compound & symmetry & theory & min. optical phonon freq. at Γ (imag. as negative) [cm^-1] \\
\hline
NbAu2Ag & R3m & DFT-PBEsol & 54.17 \\
SnZrSr$_2$O$_6$ & P2$_1$/c & SevenNet-l3i5+D3(BJ) (machine-learned potential) & 93.64 \\
Pd8Cu3 & C2/m & MEAM (force field) & 58.01 \\
AlInCu$_2$Te$_4$ & I$\bar{4}$2m & PET-OMAD-S (machine-learned potential) & 47.14 \\
Al$_2$InNiIr$_2$Ti$_3$ & Amm2 & SevenNet-l3i5 (machine-learned potential) & 64.56 \\
Pd$_2$TeSe$_2$S & P2$_1$ & DFT-PBEsol & 35.31 \\
PdSnS & P213 & PET-OMAD-S (machine-learned potential) & 71.48 \\
PtMoVTi & F$\bar{4}$3m & DFT-PBEsol & 159.9 \\
ZnPd$_6$La$_2$ & P$\bar{3}$m1 & DFT-PBEsol & 79.49 \\
ZnBi2F12 & P-1 & rVV10 & 60.71 \\
AuCo$_2$Sc$_4$ & R$\bar{3}$m & DFT-PBEsol & 110.1 \\
MoNb$_2$HfC$_4$ & C2/m & PET-MAD-S 1.6 (machine-learned potential) & 75.78 \\
Zn$_2$Hg$_2$STe$_3$ & Cm & Stillinger-Weber (force field) & 48.00 \\
NbMnO$_4$ & I$\bar{4}$m2 & DFT-PBEsol & 128.6 \\
Co$_3$RhIr$_2$ & P3m1 & MACE-MPA-0 (machine-learned potential) & 67.29 \\
CuPt$_3$Co$_2$ & P4/mmm & DFT-PBEsol & 68.91 \\
Ca$_5$SrS$_6$ & C2/m & DFT-PBEsol & 124.5 \\
GaIn$_4$As$_4$Sb & Cm & MACE-MPA-0+D3(BJ) (machine-learned potential) & 40.72 \\
MnS$_2$O$_6$F$_2$ (manganese(II) fluorosulfate) & P$\bar{3}$ & LDA+U & 102.6 \\
Mo$_5$WNb$_4$ & P4/mmm & SevenNet-0 (machine-learned potential) & 37.10 \\
RhPt2Ni2Al5 & P4/mmm & PET-OMat-S (machine-learned potential) & 46.07 \\
Ge$_{11}$C & C2 & DFT-PBEsol & 47.69 \\
K$_2$CsAt$_3$ & P$\bar{3}$m1 & PET-MAD-S 1.6+D3(BJ) (machine-learned potential) & 28.88 \\
NiAsO4 & I41md & DFT-PBEsol & 87.75 \\